Calculated properties

CdMn$_3$I$_8$ in R-3m, No. 166 by HSE -> calculated smallest valence-to-conduction band separation at the same k-point 2.68 eV, calculated band gap with SOC 2.39 eV
CeTbAgS$_4$ in Imma, No. 74 by HSE (remark: 4f levels left out) -> calculated smallest valence-to-conduction band separation at the same k-point 2.05 eV